{"compound": "Y3Sc2InN6", "space_group": "Cmmm", "system": "(010) surface, 21.3 Å film", "method": "hybrid DFT (HSE06)", "calculated smallest direct gap [eV]": 1.368}
{"compound": "MgAgInSe3", "space_group": "Cm", "system": "(010) slab, thickness t = 8.5 Å", "method": "hybrid DFT (HSE06)", "calculated smallest direct gap [eV]": 2.399}
{"compound": "Fr2ScAgCl6", "space_group": "Fm-3m", "system": "(110) slab, thickness t = 7.3 Å", "method": "HISS+SOC", "calculated smallest direct gap [eV]": 5.513}
{"compound": "La2Zr2O5Te2", "space_group": "I4/mmm", "system": "(101) slab, thickness t = 4.1 Å", "method": "N12", "calculated smallest direct gap [eV]": 0.795}
{"compound": "HfWS4", "space_group": "P21", "system": "(100) surface, 11.3 Å film", "method": "HSEsol", "remark": "doubtful: the gap is so narrow that the bands may be crossed or inverted", "calculated smallest direct gap [eV]": 0.180}
{"compound": "AlSiO3", "system": "(10-10) film, about 8 Å thick (on the ordered crystal's own axes)", "method": "rVV10", "calculated smallest direct gap [eV]": 3.537}
{"compound": "RbLiSe", "space_group": "P4/nmm", "method": "SCAN", "calculated smallest direct gap [eV]": 3.146}
{"compound": "CuInSTe", "space_group": "Cc", "system": "(010) surface, 12.4 Å film", "method": "hybrid DFT (HSE06)", "calculated smallest direct gap [eV]": 1.597}